Calculated properties

Compound, System, Functional, Remark, Result
amorphous Ga-Zn oxide (Ga:Zn = 5:1), "Ga atom (bonded to 4 O; 3.61 Å from the defect) at interstitial H (charge -1; as H on metal; nearest metals Zn at 1.6 Å, Ga at 1.7 Å, Ga at 3.0 Å, Ga at 3.1 Å and Ga at 3.6 Å)", HSE06 on r²SCAN geometries, such values missed their lab check; a learned potential made the glass; usually not the lowest form at this charge, ⁷¹Ga quadrupolar coupling constant C_Q -26.3 MHz
amorphous indium-gallium oxide (1:2 In:Ga), "In atom (bonded to 7 O at 2.08 to 2.62 Å), defect-free, quenched sample 7", DFT (r2SCAN), "such values missed their lab check, which had only other elements; a learned potential made the glass", C_Q (e²qQ/h) of ¹¹⁵In -261 MHz; electric field gradient asymmetry parameter 0.33
otherwise unpassivated GaN(10-10) surface, "reaction NH3(g) + Cl* → NH2* + HCl(g) (exchange with a surface group; the molecule's H atom bonds to the surface group's Cl atom, and the rest of the molecule stays on the surface) at a surface Ga atom, a neighbouring N bears H, 1.32 nm² cell", HSE06-D3(BJ)//r²SCAN+rVV10, not checked against measurements, adsorption energy before reaction (negative if bound) -1.89 eV; reaction energy with both reactants and products at infinite separation 1.55 eV; energy change from separated reactants to products still adsorbed on the surface 0.90 eV; energy needed to release the adsorbed product into the gas phase 0.65 eV
hafnon (HfSiO4), "Ti–vacancy defect pair (Ti_Hf–V_Si), in its lowest form at each charge", DFT (r2SCAN), the supercell may bias an open shell's anisotropy; not checked against measurements, "dE_f/dε_∥ ((001) biaxial strain, tension positive, charge state -3, EF = E_VBM) -47 meV/%; dE_f/dε for uniaxial stress ∥ [100] (ε > 0 in tension, q = -3, EF = E_VBM, min. over orientations) -26 meV/%; max. dE_f/dε over orientations (uniaxial stress ∥ [100], tensile ε > 0, q = -3, EF = E_VBM) -19 meV/%"